Simulation summary

Compound	Symmetry	System	Theory	Remark	Result
diamond cubic Si	Fd-3m	Au on Si's site next to Se on Si's site, charge +1, spin 1, about C3v symmetry, nucleus: Si with 3 Si at 2.33 to 2.34 Å and 1 Au at 2.40 Å, 2.4 Å from the atom with the most spin, mean of 3 alike	r2SCAN on HSE06 geometries	the ground state is unsure; the isotropic part lacks core polarization	isotropic ²⁹Si hyperfine coupling a -46.8 MHz; axial ²⁹Si hyperfine coupling b (A∥ = a + 2b) -14.6 MHz
h-BN	P63/mmc	C on B's site next to Mg on B's site, at the measured lattice, charge 0	r2SCAN	-	Bader charge of B (one atom 3.0 Å from the defect's centre) 2.21 e; Bader charge of N (one atom 3.0 Å from the defect's centre) -1.86 e; Bader charge of N (one atom 3.1 Å from the defect's centre) -2.27 e; Bader charge of B (one atom 3.1 Å from the defect's centre) 2.22 e; Bader charge of B (one atom 3.4 Å from the defect's centre) 2.22 e; Bader charge of B (mean over 2 atoms 3.7 Å from the defect's centre) 2.21 e
amorphous Ga-Zn-O with Ga:Zn = 1:5	-	O atom (bonded to 1 Ga and 3 Zn; 3.95 Å from the defect) at an O vacancy holding one H (charge +1; as H on metal; the missing O was bonded to 1 Ga and 3 Zn; nearest metals Ga at 1.8 Å, Zn at 2.1 Å, Zn at 2.6 Å, Zn at 2.8 Å and Ga at 3.2 Å)	r2SCAN	such values missed their lab check; a learned potential made the glass	quadrupole coupling C_Q of ¹⁷O -2.39 MHz; field-gradient asymmetry η 0.22
a bilayer of GaSe-type GaInS2 (S-Ga-In-S from the bottom) on SnS2 in AbC AbbA stacking	-	sites lettered from the bottom, anions in capitals, strained to a common lattice	rev-vdW-DF2	not checked against measurements	interlayer spacing between the facing atomic planes 2.963 Å; electrostatic potential step (vacuum above minus below) -293.0 mV; interlayer shear mode of rigid layers 18.8 cm-1; interlayer breathing mode of rigid layers 29.6 cm-1
wurtzite zinc monoxide	P6<sub>3</sub>mc, hexagonal	complex of the Li interstitial and Cu substituting for Zn, charge +1, spin 1/2, about C1 symmetry, nucleus: O with 4 Zn at 1.96 to 1.98 Å, 4.87 Å from the atom with the most spin	PBEsol on HSE06 geometries	-	isotropic ¹⁷O hyperfine coupling a -1.37 MHz; axial ¹⁷O hyperfine coupling b (A∥ = a + 2b) -1.96 MHz; quadrupole coupling eQVzz/h of ¹⁷O -0.53 MHz; net spin on the atom (in its Voronoi cell) 0.011 electrons
a shorted capacitor of polar (Pca21) HfO2 (111) between Ru(0001) electrodes	-	6 cation planes thick, hcp Ru strained to fit the film, abrupt single-domain model, polarization counted from cubic fluorite, with 1/2 F added for each outermost cation at its top interface, polarized toward the top interface	HSE06 band edges on the r2SCAN+rVV10 line-up	this method missed its lab check	electron barrier (interface that the polarization points away from) 2.61 eV; electron barrier (interface that the polarization points toward) 2.68 eV; hole barrier (interface that the polarization points away from) 3.57 eV; hole barrier (interface that the polarization points toward) 3.50 eV
Zn at the Σ3 (112)[1-10] symmetric tilt grain boundary in fcc Rh	-	1.41 solute atoms per nm²	RPBE	the same calculation in r2SCAN missed its lab check	segregation energy from its most stable site in bulk Rh (negative if bound) (most stable site) -0.10 eV
H_i near the o-HfO<sub>2</sub>(100)/a-SiO<sub>2</sub> interface	-	amorphous SiO<sub>2</sub> layer, 0.7 Å away from interface 1, bonded to 1 oxygen when the charge is +1 and to 1 silicon when it is -1	HSE06	one site in one model; this method missed its lab check	effective correlation energy U (charge 0) -6.29 eV